Calculated properties

When Cd2SeTe3Zn2 in Amm2 is calculated with MACE-MPA-0+D3(BJ) (machine-learned potential), the volume is 30.1 Å^3/atom.